crystal, symmetry, system, functional, calculated VBM–CBM gap [eV]
In2Al3As3Bi2, Imm2, on the lattice of In2Al3As3Sb2, HSE, 0.43
CsScMnI6, No. 149, "biaxial ε∥ = +1.5%, (0001) plane", B1WC, 3.09
SrS3, No. 41, "(001) plane strained biaxially by +2.4%, remaining dimensions unchanged", HSE, 2.23
NbIr2, C2/m, -, HSE, 0.00